First-principles data

Within rev-vdW-DF2, one titanium atom incorporated substitutionally on the tantalum sublattice 3.3 Å beneath the epsilon-TaN(101̄1) surface terminated by nitrogen is found to have a vertical position of Ti above the clean surface's outermost atoms of -3.31 angstrom, a distance of Ti from the ideal lattice position of 0.01 angstrom, a distance between Ti and the closest N atom of 2.01 angstrom, a distance between Ti and the closest Ta atom of 2.84 angstrom, a QTAIM charge of Ti of 1.42 e and a largest shift in a host atom's position of 0.04 angstrom.